Calculated properties

BaAlGaO$_4$ (space group Cc) by r²SCAN => mean distance from Al to its 4 nearest neighbours 1.755 Å, mean distance from Ga to its 4 nearest neighbours 1.835 Å
K$_2$ScInO$_4$ (space group P2/m) by SevenNet-0 (machine-learned potential) (remark: without LO-TO splitting) => highest zone-center phonon 497 cm-1